Calculated properties

ThPoSe [Pnma, orthorhombic] / r2SCAN+rVV10 / nearest neighbours (Th–Se): 2.99 Å / nearest neighbours (Th–Po): 3.39 Å
Pd2ZnAl8 [C2/m, monoclinic] / r2SCAN meta-GGA / nearest neighbours (Al–Al): 2.46 Å / nearest neighbours (Pd–Al): 2.56 Å / nearest neighbours (Zn–Al): 2.56 Å
Mg30NiCrO32 [P4/mmm, tetragonal] / r2SCAN+U / nearest neighbours (Mg–O): 1.99 Å / nearest neighbours (Cr–O): 2.10 Å / nearest neighbours (Ni–O): 2.11 Å
K3LiBe2H8 [P-3m1] / r2SCAN meta-GGA / nearest neighbours (Be–H): 1.43 Å / nearest neighbours (Li–H): 2.09 Å / nearest neighbours (K–H): 2.65 Å
CaSc2ZrO6 [R3, rhombohedral] / r2SCAN meta-GGA / nearest neighbours (Sc–O): 2.04 Å / nearest neighbours (Zr–O): 2.08 Å / nearest neighbours (Ca–O): 2.28 Å
Sr2Au3AlSn4 [P-4m2, tetragonal] / r2SCAN meta-GGA / nearest neighbours (Au–Sn): 2.68 Å / nearest neighbours (Al–Sn): 2.79 Å / nearest neighbours (Sr–Au): 3.47 Å
RbBrCl2 [R-3m, rhombohedral] / r2SCAN+rVV10 / nearest neighbours (Br–Cl): 2.40 Å / nearest neighbours (Rb–Cl): 3.35 Å
SrAg4Br8 [R-3m] / r2SCAN+rVV10 / nearest neighbours (Ag–Br): 2.70 Å / nearest neighbours (Sr–Br): 3.00 Å
Nb2RhSi2 [C2/m, monoclinic] / r2SCAN meta-GGA / nearest neighbours (Rh–Si): 2.30 Å / nearest neighbours (Nb–Si): 2.62 Å
C10H12Nd2O14 [P-1, triclinic] / r2SCAN+rVV10 / nearest neighbours (H–O): 0.98 Å / nearest neighbours (H–C): 1.09 Å / nearest neighbours (C–O): 1.25 Å / nearest neighbours (Nd–O): 2.40 Å
Mn2NbAl [P4/mmm] / r2SCAN meta-GGA / nearest neighbours (Mn–Al): 2.68 Å / nearest neighbours (Mn–Nb): 2.68 Å
K3W2Cl9 [P63/m, hexagonal] / r2SCAN+U+rVV10 / nearest neighbours (W–Cl): 2.40 Å / nearest neighbours (K–Cl): 3.14 Å
NiPd6In5 [Immm, orthorhombic] / r2SCAN meta-GGA / nearest neighbours (Pd–In): 2.72 Å / nearest neighbours (Ni–Pd): 2.74 Å
CaScPuO6 [P-31c] / r2SCAN+U / nearest neighbours (Pu–O): 2.00 Å / nearest neighbours (Sc–O): 2.11 Å / nearest neighbours (Ca–O): 2.40 Å
Ag2O(SeO4) [Pnnm, orthorhombic] / r2SCAN meta-GGA / nearest neighbours (Se–O): 1.63 Å / nearest neighbours (Ag–O): 2.03 Å
ZrVPt6 [P4/mmm, tetragonal] / r2SCAN meta-GGA / nearest neighbours (Pt–Pt): 2.77 Å / nearest neighbours (V–Pt): 2.77 Å / nearest neighbours (Zr–Pt): 2.81 Å